Computed values

| formula | symmetry | case | theory | electron affinity [eV] |
|---|---|---|---|---|
| SnRbCl3 | P21/m, No. 11 | (100) surface, slab thickness = 5.5 Å | r²SCAN | 2.8 |
| Tl3Fr2I5 | C2/m, No. 12 | (010) surface, slab thickness = 5.1 Å | HSEsol | 1.7 |